Simulation summary

polar orthorhombic (Pca21) Hf0.5Zr0.5O2 with Ba on 6.25% of the cation sites and Nb on 12.5% of the cation sites, stress-free, one quasi-random Hf13Zr13Nb4Ba2O64 cell, uniform polarization reversal with the polar and spacer layers swapping roles; DFT (r2SCAN) (remark: not checked against measurements; another path to the same state is lower); switching barrier: 35.9 meV per formula unit
GaN (P63mc) with Al on 2.78% of the Ga sites (1.2×10²¹ cm⁻³), periodic array of neutral dopants, at the undoped r2SCAN lattice, no spin-orbit coupling; DFT (r2SCAN) (remark: the same calculation in HSE06 missed its lab check); calculated change in the band gap on doping (between the host-like band edges): 0.046 eV
diffusion of the pair of substitutional Ru and a vacancy on Cu sites in bulk θ-CuAl2; DFT (r2SCAN) (remark: not checked against measurements; a path might leave an antisite behind); migration barrier: 1.88 eV
a-InGaZnO (In:Ga:Zn = 3:1:1), In atom (bonded to 5 O; 2.68 Å from the defect) at interstitial H (charge -1; as a hydroxyl; nearest metals In at 2.7 Å, In at 2.7 Å, In at 2.7 Å, In at 2.8 Å and Ga at 3.1 Å); DFT (r2SCAN) (remark: such values missed their lab check, which had only other elements; a learned potential made the glass; metals trap two of the electrons, and in HSE06 such forms are almost never as stable as charge +1; includes a lasting rearrangement of the glass); quadrupole coupling C_Q of ¹¹⁵In: 264 MHz; field-gradient asymmetry η: 0.41
RhClI2···HI precursor complex on the gas-phase protolysis pathway to RhI3 + HCl, singlet spin state; ωB97X-D3(BJ); Rh-Cl distance (bond that the reaction breaks): 2.20 Å; Rh-Cl Mayer bond order (bond that the reaction breaks): 1.03; H-I distance (bond that the reaction breaks): 1.61 Å; H-I Mayer bond order (bond that the reaction breaks): 0.95; Rh-I distance (bond that the reaction forms): 2.71 Å; Rh-I Mayer bond order (bond that the reaction forms): 0.51
interstitial oxygen near the SiO2-on-Si0.5Ge0.5(001) interface, Si0.5Ge0.5 strained to Si, depth of 0.3 Å in amorphous SiO2 from interface 1, 2 Si neighbor(s) in charge state 0, 2 Si neighbor(s) in charge state -2; hybrid DFT (HSE06) (remark: one site in one model; its rebonding leaves an atom further out short of a bond; this method missed its lab check); effective correlation energy U (charge -1): -2.73 eV
ordered Hf0.5Zr0.5O2 (space group Pc, #7), titanium–hydrogen defect pair (Ti_Hf–H_i), polar orthorhombic phase, Hf and Zr in alternate (001) planes, charge -2, spin 1/2, about C1 symmetry, nucleus: Ti with 7 O at 2.05 to 2.51 Å, part of the defect and with the most spin; hybrid DFT (HSE06) (remark: transition-metal guests' couplings missed their lab check; much of the isotropic part may be the PAW potential's error; the orbital term is left out, and may be large); isotropic ⁴⁷Ti hyperfine coupling a: 46.3 MHz
acetylacetone (enol) adsorbed on GaN(10-10), with one NH2 on each top Ga and one H on each top N, coverage 1.01 per nm², reacted: split into C5H7O2 (unbound) and H (on N), 1 O-H bond opened; ωB97M-V//r²SCAN+rVV10 (remark: not checked against measurements; other products may be lower); reactive adsorption energy from the gas (negative if exothermic): -1.26 eV